DFT results

compound  space group  theory  phonon free energy at 50 K [meV per atom]  phonon free energy at 100 K [meV per atom]  phonon free energy at 200 K [meV per atom]  phonon free energy at 298 K [meV per atom]  phonon free energy at 600 K [meV per atom]  phonon free energy at 1000 K [meV per atom]
sillenite-type Bi12TiO20  -  r²SCAN  49  45  28  3  -114  -326
CoPS  Pbca  r²SCAN  60  60  53  39  -43  -208
Ba2GaMoO6  I4/mmm  r²SCAN+U  56  54  44  25  -72  -256
half-Heusler HfRhSb  -  r²SCAN  28  24  5  -26  -164  -406
La2MgZrO6  P21/c  r²SCAN  58  56  46  27  -67  -249
MoSi2-type Ti2Pd  I4/mmm  r²SCAN  34  31  14  -13  -139  -365
NiIrSbO6  P4_2nm  r²SCAN+U  75  74  67  53  -23  -178
CoAuS2  P6_3/mmc  r²SCAN  47  43  28  5  -108  -316
B-V2O5  C2/c  r²SCAN  79  79  73  60  -11  -160
Sc(IO3)3  R-3  r²SCAN+rVV10  66  64  52  33  -62  -243
Fe3TiSn2(PO4)6  R3  r²SCAN+U  87  85  76  60  -19  -177
Ba2CaUO6  P2_1/c  r²SCAN  48  45  31  7  -105  -311
Be4Te3Se  P-4m2  r²SCAN  53  50  37  15  -91  -288
Ba2SnO2Se2  I4/mmm  r²SCAN  31  26  6  -25  -162  -404
YAgP2S6  P-31c  r²SCAN+rVV10  45  40  23  -5  -128  -348
YAlTiO5  Pbam  r²SCAN  77  76  70  58  -14  -164
ScSb3S6  P2_1/m  r²SCAN+rVV10  34  29  10  -19  -152  -387
Zn2SiF8  C2/m  r²SCAN  63  61  51  33  -57  -234
La2Be2GeO7  P-42_1m  r²SCAN  77  76  68  54  -24  -181
Mn2Ga5  P4/mbm  r²SCAN  30  26  7  -22  -157  -394
MgPdF6  P-31c  r²SCAN  61  59  49  32  -59  -235
Zn3(AsO4)2·4H2O  P-1  r²SCAN  149  148  140  127  58  -80
Ca2YSbO6  R-3  r²SCAN  62  60  51  33  -57  -233
AuGeAs  C2  r²SCAN  29  25  4  -28  -168  -413